DFT results

Formula & Space group & System & Functional & Remark & Result & measured \\
\hline
cleavage of the Si–Si bond in the Si cluster model Si(OH)$_3$-SiH$_3$ by aqueous F⁻ & - & with 6 extra explicit water molecules and 1 M etchant, via an associative route & r2SCAN-D4/SMD//B3LYP-D4 & this method missed its lab check; the change with temperature is unreliable & log10 k (Eyring, per bond, k in s⁻¹, 80 °C, 1 M etchant) 5.0 & - \\
diamond cubic Si & Fd-3m & interstitial Co, net spin 2 μB at charge +1 and 1 μB at charge 0 & HSE06 & the spin is unsure & (+/0) level relative to the valence band maximum 1.12 eV; donor ionization energy (+/0) 0.02 eV & Si (Fd-3m): defect level above the valence band 0.31 eV (for Co, donor, assigned to interstitial Co, site assignment unconfirmed) \\
amorphous SiO$_2$ with 4.1 OH per 100 Å² of surface & - & reaction O-H* + SiH(NMe2)3 → O-SiH(NMe2)2* + HNMe2 (SiH(NMe2)3 = tris(dimethylamino)silane) at a full inhibitor layer of (dimethylamino)trimethylsilane (bound by SiMe3(NMe2) + H* → SiC3H9* + C2H7N; 2.8 per nm²), less one molecule per cell,, 1.45 nm² periodic slab, gas held at 10 Pa & transition-state theory on ωB97M-V//r2SCAN+rVV10 & not checked against measurements; a higher saddle may lie on the way; an unconfirmed saddle; one patch of a glass that a learned potential made; the by-product is still bonded; the slab has a lower form; with estimated vibrations & log10 of the reverse rate constant in s⁻¹ at 250 °C 7.4 & - \\
Al & #225 & tensile axis ∥ [210], all other σ$_{ij}$ = 0 & r2SCAN & - & separation of the neighboring aluminum atoms pulled apart most under tensile loading to 12.5% strain 3.160 Å; separation of the neighboring aluminum atoms pulled apart most under tensile loading to 15% strain 3.241 Å; separation of the neighboring aluminum atoms pulled apart most under tensile loading to 17.5% strain 3.324 Å & - \\